compound, system, functional, result
aqueous [Mg(C2H4NO2)(OH)(H2O)3] complex, "octahedral, singlet, ligand bound by 1 amine N and 1 carboxyl O; ligand, in any protonation state: glycinate", ωB97M-V/SMD//B3LYP-D4 with no outer waters, highest occupied orbital eigenvalue εH -9.845 eV; E_LUMO (possibly a diffuse state) 0.599 eV; implicit-solvent free energy of solvation -179.0 kJ/mol; dipole moment μ 9.76 D
aqueous-phase [Ca(NH2OH)(OH)(H2O)6]+, "dodecahedral, singlet, ligand bound by 1 amine N, protonated at O on N; ligand, in any protonation state: hydroxylamine", ωB97M-V/SMD//B3LYP-D4 with no outer waters, highest occupied orbital eigenvalue εH -9.469 eV; E_LUMO (possibly a diffuse state) 0.417 eV; implicit-solvent free energy of solvation -370.0 kJ/mol; molecular dipole moment referenced to the center of mass 13.49 D
aqueous [Cr(SO4)(OH)(H2O)4] complex, "octahedral, quartet, ligand bound by 1 sulfuryl O; ligand, in any protonation state: sulfate", ωB97M-V/SMD//B3LYP-D4 with no outer waters, highest occupied orbital eigenvalue εH -10.063 eV; E_LUMO (possibly a diffuse state) 0.505 eV; implicit-solvent free energy of solvation -288.8 kJ/mol; dipole moment μ 23.39 D
[Rh(C5H7O2)(H2O)4]2+ cation in aqueous media, "octahedral, singlet, ligand bound by 2 carbonyl O; ligand, in any protonation state: acetylacetonate", ωB97M-V/SMD//B3LYP-D4 with no outer waters, highest occupied orbital eigenvalue εH -9.382 eV; E_LUMO (possibly a diffuse state) -0.273 eV; implicit-solvent free energy of solvation -860.4 kJ/mol; molecular dipole moment referenced to the center of mass 10.53 D
[WO2(C7H4O3)(OH)2]2− in water, "distorted octahedral, singlet, ligand bound by 1 carboxyl O and 1 phenolic O; ligand, in any protonation state: salicylate", ωB97M-V/SMD//B3LYP-D4 with no outer waters, highest occupied orbital eigenvalue εH -8.125 eV; E_LUMO (possibly a diffuse state) 0.858 eV; implicit-solvent free energy of solvation -789.4 kJ/mol; molecular dipole moment referenced to the center of mass 10.62 D
[Sn(C2O4)2]2− in water, "distorted seesaw, singlet, ligand bound by 4 carboxyl O; ligand, in any protonation state: oxalate", ωB97M-V/SMD//B3LYP-D4 with no outer waters, highest occupied orbital eigenvalue εH -9.180 eV; E_LUMO (possibly a diffuse state) 0.804 eV; implicit-solvent free energy of solvation -737.3 kJ/mol; molecular dipole moment referenced to the center of mass 14.86 D